Calculated properties

| Crystal | Symmetry | System | Method | Density of states within about 0.4 eV of the Fermi energy [states/eV per atom] |
|---|---|---|---|---|
| RuTiSi | Pnma, #62 | Hf substitutional on Ti (Hf_Ti), site fraction 1/8 | PBEsol | 0.582 |
| Ti3VC3 | Cmcm | Ta substituting for Ti (site 2 of 2), 1 in 12 | vdW-DF-cx | 0.446 |